First-principles data

Within RPBE on rescaled r2SCAN geometries, the Ta_Mo-N_i pair in cubic Mo [Im$\bar{3}$m, #229] (108-site supercell, 1.96 Å apart, sharing 4 host neighbours, N beside 5 Mo) (remark: not checked against measurements) is found to have a binding energy of the complex (positive if association is favoured) of -0.112 eV.

The reaction 1/2 Cl2(g) → Cl(surface) on pristine CoSi$_{2}$(111) slab with Si-Co-Si trilayer termination after Cl adsorption at 16.4 per nm² (1.10 nm² cell) was studied in rev-vdW-DF2//r2SCAN+rVV10 (remark: not checked against measurements; a rebuilt layer, which a real surface needn't reach; r2SCAN+rVV10's magnetism here may be an artefact), where its average reaction energy from zero to this coverage equals -1.53 eV and its incremental reaction energy, averaged from 12.8 per nm² up to this coverage equals -0.91 eV.

The reaction SnH3* → SnH2* + H* (decomposition of an adsorbed fragment; the group's H moves to a surface Ge atom that is bonded to its site, and its Sn atom bonds to a surface Ge atom that is bonded to its site) at neighbouring atoms of two dimers in one row (Ge-SnH3 and Ge-H) on otherwise adsorbate-free Ge(001)-(2×1) (2.56 nm² cell) was studied in rev-vdW-DF2//r2SCAN+rVV10 (remark: not checked against measurements), where its reaction energy to the product at the most stable site found equals -0.24 eV.

Within HSE06 on r2SCAN geometries, an In atom (bonded to 5 O; 3.97 Å from the defect) at an O vacancy holding one H (charge -1; as H on metal; the missing O was bonded to 1 In, 1 Ga and 2 Zn; nearest metals In at 2.0 Å, Zn at 2.0 Å, Zn at 2.1 Å, Ga at 2.2 Å and Zn at 3.4 Å) in a-InGaZnO (In:Ga:Zn = 1:1:2) (remark: such values missed their lab check, which had only other elements; a learned potential made the glass; metals trap two of the electrons, and in HSE06 such forms are almost never as stable as charge +1; the sign means little, as η is near 1) is found to have a ¹¹⁵In quadrupolar coupling constant C_Q of 170 MHz.

Within r2SCAN with HSE06 band edges, Fe substituting for Nb (Fe$_{\mathrm{Nb}}$) in zeta-Nb$_{2}$O$_{5}$ (remark: a charge may not be stable; less sure for a partly filled d or f shell; the host's gap is unsure; this method missed its lab check) is found to have a charge-state transition level (0/2−) referenced to the VBM of 1.75 eV and a charge-state transition level (0/2−) under the CBM of 2.31 eV.

An O atom (in C4H12NO3Si; bonded to H and O; donating an H bond to O) of the adsorbed product of the step O-SiH2(NEt2)* + O3 → O-SiH2(NEtCHMe-OOOH)* (earlier: SiH2(NEt2)2 binds at O-H and loses NEt2 as HNEt2) on α-cristobalite SiO$_{2}$(101) surface with 4.9 single silanol groups per nm² (coverage 0.61 per nm²) was studied in PBEsol ΔSCF on r2SCAN+rVV10 geometries (remark: its lab check passed, but had no case like this; the product may have lower forms; less sure, as electrons probably drifted into a level that the hole pulls down), where its E$_{B}$(O 1s) (adsorbate-free surface E$_{vac}$ = 0, calibrated to one experimental line) equals 539.32 eV and its O 1s binding energy shift relative to the substrate peak equals 1.38 eV.

Within r2SCAN meta-GGA, an In atom (neighbours O at 2.07, 2.08 and 2.15 Å; nearest metal Ga at 2.93 Å; 1.99 Å from the defect) with the most spin in its sphere at an O vacancy with one H 2.5 Å away (charge 0; as H on metal; the missing O was bonded to 1 In, 1 Ga and 1 Zn; the metals nearest to the vacant site are In at 2.0 Å, Zn at 2.2 Å, In at 2.6 Å, Ga at 3.1 Å and Zn at 3.1 Å) in amorphous InGaZnO$_{4}$ with a low mass density of 5.24 g cm⁻³ (remark: not checked against measurements; a learned potential made the glass; this method's Ga and In couplings were 30 to 70% too small in two measured radicals; the isotropic part lacks core polarization; this form is never the stable one in HSE06) is found to have a ¹¹⁵In isotropic hyperfine coupling constant of 4131 MHz, a principal hyperfine parameter A$_{ii}$ of ¹¹⁵In (smallest in magnitude) of 4012 MHz, a principal value of A(¹¹⁵In) with the second-largest magnitude of 4013 MHz and a largest-magnitude principal value of the ¹¹⁵In hyperfine tensor of 4368 MHz.

Within r2SCAN-D4/SMD//B3LYP-D4, the aqueous oxidation of the Si-Si bond of SiF3-SiF3 (a cluster model of silicon) by HO2⁻ (3 further explicit waters, etchant at 1 mol/L, multistep oxidation) (remark: this method missed its lab check; the change with temperature is unreliable) is found to have a log10 of the pseudo-first-order Eyring rate constant per bond in s⁻¹ at 80 °C and 1 mol/L etchant of 8.7.

Ni interstitial at the c-type screw TD in hexagonal aluminum nitride AlN [P6$_{3}$mc, #186] (Burgers vector [0001], line along [0001], lowest core structure found, one defect per 10.0 Å of line) was studied in r2SCAN meta-GGA (remark: this method missed its lab check in Si), where its E$_{b}$ to the dislocation (E$_{b}$ > 0 attractive), E$_{F}$ at midgap, q$_{core}$ = 0, q$_{bulk}$ = +1 equals 6.33 eV, its binding energy to the dislocation in charge state +1 (positive = attractive) equals 5.63 eV, its binding energy to the dislocation in charge state 0 (positive = attractive) equals 6.01 eV, its binding energy to the dislocation in charge state -1 (positive = attractive) equals 7.63 eV and its binding energy to the dislocation in charge state -2 (positive = attractive) equals 9.40 eV.

Within DD-r2SCAN, a missing Y atom (v$_{\mathrm{Y}}$) in bixbyite O$_{3}$Y$_{2}$ (on the Y site with 6 O neighbours at a mean 2.28 Å, net spin 1 μB at charge -2 and 0 μB at charge -3) (remark: one charge is never the lowest (negative U); such values missed their lab check) is found to have a full width at half maximum of the emission band at 0 K for electron capture at charge -2 of 0.58 eV.

Within rev-vdW-DF2 + harmonic transition-state theory, outward O diffusion at stepped Ir(211) (the most weakly bound atom of an adsorbed layer of 5.5 O atoms/nm² (4 per cell), with the others left on the surface, from its most stable site 2.15 to 4.3 Å deep to that up to 2.15 Å deep) (remark: not checked against measurements) is found to have a rate constant at 200 °C expressed as log₁₀(k/s⁻¹) of -8.2, a rate constant at 300 °C expressed as log₁₀(k/s⁻¹) of -4.4 and a rate constant at 400 °C expressed as log₁₀(k/s⁻¹) of -1.8.

Within HSE06 hybrid DFT, the Zn-Zr pair (Zn$_{\mathrm{Ga}}$–Zr$_{\mathrm{Ga}}$) in beta-Ga$_{2}$O$_{3}$ (charge +1, spin 1/2, on the Ga site with 4 O at a mean 1.84 Å and the Ga site with 6 O at a mean 2.00 Å, about C1 symmetry, nucleus: O with 3 Ga at 1.87 to 2.03 Å, 2.38 Å from the atom with the most spin) is found to have an atomic p spin population ρ$_{p}$ (PAW sphere) of 0.223 electrons.

An O atom (bonded to 1 In and 2 Ga; 2.95 Å from the defect) at interstitial H (charge -1; as a hydroxyl; nearest metals Ga at 2.3 Å, In at 2.8 Å, In at 2.8 Å, In at 2.9 Å and Ga at 2.9 Å) in a-InGaZnO (In:Ga:Zn = 2:3:1) was studied in r2SCAN meta-GGA (remark: such values missed their lab check; a learned potential made the glass; metals trap two of the electrons, and in HSE06 such forms are almost never as stable as charge +1; includes a lasting rearrangement of the glass), where its ¹⁷O quadrupolar coupling constant C_Q equals 5.09 MHz and its η$_{Q}$ equals 0.31.

MgZnO$_{2}$ (space group 26, Pmc2₁) with an In concentration of 6.6×10²⁰ cm⁻³ on Zn sites (3.12% of them) (ordered alloy, periodic array of neutral dopants, at the undoped r2SCAN lattice, no spin-orbit coupling) was studied in TASK on r2SCAN geometries (remark: not checked against measurements), where its rigid-band Fermi level above the CBM of the pristine host at the same electron density equals 0.687 eV and its Fermi-level DOS of the undoped crystal in the rigid-band approximation (RBA) at the same electron density n equals 1.6e+21 per eV per cm³.

Within DFT (PBEsol), migration of titanium in the plane of the coincidence interface between Rh(111) and the N-terminated (111) face of TiN (matched at 16:13 surface cells, rotated by 13.9°, TiN strained by -0.4% and -0.4%) (remark: the same calculation in r2SCAN missed its lab check; an idealized interface) is found to have a sum of migration energy along [$\bar{1}$01] and any defect formation energy of 2.98 eV, a sum of migration energy along [1$\bar{2}$1] and any defect formation energy of 2.98 eV, a change in diffusion activation energy from bulk to boundary (direction of lowest activation energy) of -1.09 eV and a ΔQ + E$_{seg}$ for the direction of lowest activation energy, with ΔQ = Q$_{gb}$ − Q$_{bulk}$ of -2.54 eV.

a shorted capacitor of polar (Pca21) Hf0.5Zr0.5O2 (111) between Ir(111) electrodes (6 cation planes thick, ordered alloy, fcc Ir strained to fit the film, abrupt single-domain model, polarization counted from cubic fluorite, with 1/2 O added for each outermost cation at its top interface, polarized toward the top interface) was studied in PBEsol on r2SCAN+rVV10 geometries (remark: not checked against measurements), where its electric field in the film perpendicular to the interfaces (positive in the polarisation direction) equals 2.6 MV/cm.

N at a vacancy trap on the Nb sublattice of tetragonal NbAl$_{3}$ intermetallic [I4/mmm, #139] (N next to 5 Al, including the vacancy's formation, N taken from NH3 with release of H2, removed Nb referred to the pure element) was studied in PBEsol on rescaled r2SCAN geometries (remark: not checked against measurements), where its dissolution energy neglecting zero-point vibrations equals 3.01 eV and its energy of solution corrected for zero-point vibrations using r2SCAN frequencies equals 2.59 eV.

Within r2SCAN+rVV10, the Pd(111) surface carrying 1.3 adsorbed chlorine atoms per nm², with no termination before adsorption (0.79 nm² cell) (remark: its electronic state is in doubt; r2SCAN+rVV10's magnetism here may be an artefact) is found to have an initial-state mean Bader charge of the surface palladium atoms that go on to bond 1 added Cl of -0.04 e, a post-modification mean Bader charge of surface Pd bound to 1 added Cl of 0.09 e, a mean Pd–Pd back-bond length before modification, for back bonds that stay intact, surface Pd bonded to 1 of the added Cl of 2.754 Å and a final mean length of surviving Pd–Pd back bonds at surface Pd coordinated by 1 added Cl of 2.775 Å.

Within ωB97M-V//ωB97X-D3(BJ), the gas-phase dissociation Mg(SiMe3)2⁻ → Mg(SiMe3) + SiMe3⁻ (remark: not checked against measurements) is found to have a dissociation energy D_0 of 1.86 eV.

Within r2SCAN meta-GGA, an O atom (bonded to 2 In and 2 Zn at 2.02 to 2.23 Å) in a-InGaZnO (In:Ga:Zn = 1:1:4) (defect-free, quenched sample 6) (remark: such values missed their lab check; a learned potential made the glass) is found to have a ¹⁷O quadrupolar coupling constant C_Q of -3.27 MHz and a η$_{Q}$ of 0.56.

The reaction YI3* → Y vacancy + YI3(g) at a top Y atom (originally bonded to 8 F) on (010) YF$_{3}$ surface (1.66 nm² cell) was studied in rev-vdW-DF2//r2SCAN+rVV10 (remark: not checked against measurements), where its ΔE$_{des}$ of the etch product equals 5.26 eV.

Within ωB97M-V/SMD//B3LYP-D4, aqueous-phase scission of the silicon–oxygen bond in Si(OH)$_{2}$F-OSi(OH)$_{3}$ (a molecular model for SiO$_{2}$) by H$_{3}$PO$_{4}$ (2 further explicit waters, etchant at 1 mol/L, associative path) (remark: this method missed its lab check; the change with temperature is unreliable) is found to have a Gibbs energy of activation at 80 °C taken as the largest increase from the reactants or any preceding minimum of 61.0 kJ mol⁻¹, a log10 of the pseudo-first-order Eyring rate constant per bond in s⁻¹ at 80 °C and 1 mol/L etchant of 3.8, a Gibbs energy of activation at 160 °C taken as the largest increase from the reactants or any preceding minimum of 78.8 kJ mol⁻¹ and a log10 of the pseudo-first-order Eyring rate constant per bond in s⁻¹ at 160 °C and 1 mol/L etchant of 3.5.

Sc substituting for Ti (Sc$_{\mathrm{Ti}}$) in cubic O$_{3}$SrTi was studied in r2SCAN with HSE06 band edges (remark: less sure for a partly filled d or f shell; the host's gap is unsure; set by a bond between the host's own atoms, which hardly bind the guest; this method missed its lab check), where its charge-state transition level (+/−) referenced to the VBM equals 0.32 eV and its charge-state transition level (+/−) under the CBM equals 3.01 eV.

Within HSE06 (partly with r2SCAN force constants) + T-matrix and Boltzmann transport, As substituting for Zn (As$_{\mathrm{Zn}}$) in zinc selenide ZnSe (charge +1, no free-carrier scattering, 1e20 defects/cm³, 300 K, relaxation-time approximation) (remark: the same calculation in r2SCAN missed its lab check on dopants that give free carriers; the defect's scattering is probably a little low; from a small supercell, whose images affect the defect strongly) is found to have a ν at 50% cumulative κ$_{L}$ of 1.7 THz and a phonon MFP at 50% thermal conductivity accumulation of 59 nm.